Simulation summary

The (100) face of spinel cadmium gallate was studied in r²SCAN, where its surface energy γ equals 1.24 J m-2.